DFT-LDA run on NbW3Se7Te in P3m1, no. 156, I-for-Se substitution (site 4 of 7), sublattice concentration 1/21 finished: near-Fermi-level density of states (DOS, window half-width ≈ 0.4 eV) = 0.209 states/eV per atom
PBEsol+DMFT run on Y2Co4Si3P in P4mm, no. 99, neutral missing Y atom (next to 8 Co, 4 P and 4 Si), supercell of 40 atoms finished: max. long-lived d moment (PM state) = 0.240 μB, maximum equal-time d-shell moment = 1.387 μB
r²SCAN run on CrIn2Se2S2 in Imma, no. 74 finished: ΔH_f = -0.76 eV/atom
HSE run on AgSn5Sb4 in I4/mmm, no. 139, (100) surface plane, film 9.0 angstroms in thickness finished: calculated band gap E_g = 0.00 eV
r²SCAN run on Hf2Ta4C5 in C2/m, no. 12, B-for-C substitution (next to 6 Hf), sublattice concentration 1/15 finished: ΔE_sub = 0.76 eV
vdW-DF2 run on TbZrSb in I4/mmm finished: total magnetic moment per atom = 2.06 Bohr magnetons per atom
r2SCAN+rVV10 run on YRh5SnP2 in P4/mmm, no. 123, neutral N interstitial, 36-atom supercell, elemental reference states (remark: doubtful: it includes the strain energy of another functional's geometry) finished: E_f = 0.35 eV
r²SCAN run on tetragonal H4NI, neutral missing I atom, supercell of 48 atoms finished: total spin magnetic moment of the cell = 1 μB, maximum site-projected spin moment = 0.025 μB
GGA-PBEsol run on HfZrPd12In2 in I4/mmm finished: bulk modulus B_0 = 184 GPa
HSE run on Cs2HgSnTe4 in I-42m, no. 121, (100) surface plane, film 4.5 angstroms in thickness finished: EA = 3.23 eV
r2SCAN+SOC run on RuB in P-6m2, (11-20) surface, 9.9 Å film finished: work function = 4.32 eV
DFT-LDA run on AlGaSe2 in Cm finished: mean atomic volume = 23.7 Å3/atom